| compound | symmetry | method | volume-specific absorption cross-section σ$_{abs}$/V of a small sphere in H₂O (400–700 nm) [μm²/μm³] | volume-specific absorption cross-section σ$_{abs}$/V of a small sphere in H₂O (700–1350 nm) [μm²/μm³] |
|---|---|---|---|---|
| Mg$_2$InAl | Pmmm | r2SCAN | 5.2 | 2.8 |
| Sr$_4$Mn$_3$Ge$_3$O$_{15}$ | P6$_3$/m | r2SCAN+U | 2.9 | 1.1 |
| MgGa4Al4 | I4/mmm | r2SCAN | 2.5 | 0.89 |
| YRhP | P2$_1$3 | r2SCAN | 15 | 5.0 |
| GdZnTl | P63/mmc | r2SCAN | 15 | 5.0 |
| Ba$_4$YSn$_3$O$_{12}$ | Im$\bar{3}$m | r2SCAN | 0.36 | 2.1 |
| UCoAl | P$\bar{6}$2m | r2SCAN | 11 | 3.4 |
| Mg$_2$Ag$_9$Al$_4$ | P$\bar{3}$m1 | r2SCAN | 15 | 4.3 |